DFT results

Mg2O6SiTi (No. 146) (uniaxial ε_[11-20] = +2.4%, ε⊥ = 0) was studied in GGA-PBEsol, where its strain energy per atom equals 5.969 meV per atom and its applied uniaxial stress (σ > 0 for tension) equals 8.914 GPa.

cubic BaO3Zr (No. 221) was studied in HSE, where its computed direct band gap equals 4.989 eV. In experiments on BaO3Zr (Pm-3m), the smallest direct gap is 5.3 eV (cubic perovskite, Gamma-Gamma).

ordered Ga0.2Al0.8P (No. 119) was studied in PET-MAD-S 1.6 (machine-learned potential), where its volume per atom equals 20.5 Å3/atom.

A nanosheet of AlN was studied in rSCAN (remark: doubtful; without LO-TO splitting), where its highest optical phonon frequency at Γ equals 892 cm^-1.

Cl6NbTi (No. 225) (at 1 GPa) was studied in LDA, where its density of states N(E) averaged over approximately EF ± 0.2 eV equals 0.541 states/eV per atom.

Within GGA-PBEsol, Sc4IrPtGa2 (R-3m) is found to have a length of lattice vector a of 4.621 Å, a cell length c of 22.64 Å, a ρ_calc of 8.407 g cm⁻³, a mean nearest-neighbour distance of 2.812 Å, a min. Sc–1NN distance of 2.808 Å and a distance from Sc to its farthest first-shell neighbor of 2.855 Å.

Within PBE0@PBE, BaSrZr2O6 (Amm2) (+1.5% uniaxial strain along [010], other dimensions held) is found to have a computed Eg of 5.82 eV.

B2 AlRh (No. 221) (at 6 GPa) was studied in GGA-PBEsol, where its volume per atom equals 12.9 Å3/atom.

ordered Si0.5Sn0.5 (No. 166) was studied in GGA-PBE, where its volume per atom equals 27.8 Å3/atom.

BaO6SrTi2 (No. 99) was studied in GGA-PBEsol (remark: without LO-TO splitting), where its highest optical phonon frequency at Γ equals 748 cm^-1.

AlGaIn2N4 (No. 156) (P3m1 atomic arrangement with 10% mixed pairs) was studied in GGA-PBEsol, where its volume per atom equals 13.2 Å3/atom.

AgGaH4O4 (No. 10) was studied in HSE06@PBE, where its computed direct band gap equals 2.803 eV.

In3Al3N4P2 (P3m1) (on the lattice of In3Al3N4As2) was studied in r²SCAN, where its computed Eg equals 0.00 eV.

Al3InMg2O8 (No. 8) (-2.4% biaxial strain in (100), no Poisson relaxation) was studied in PBEsol+D3(BJ), where its computed Eg equals 3.28 eV.

Within HSE, a sheet of MoS2 (+1% biaxial strain in its plane) is found to have a computed Eg of 2.17 eV.

TaNbC (P3m1) (+3% biaxial strain in the (11-20) plane) was studied in GGA-PBEsol, where its length of lattice vector a equals 3.158 Å, its cell length c equals 5.082 Å, its ρ_calc equals 11.08 g cm⁻³, its mean nearest-neighbour distance equals 2.182 Å, its min. Ta–1NN distance equals 2.178 Å and its distance from Ta to its farthest first-shell neighbor equals 2.226 Å.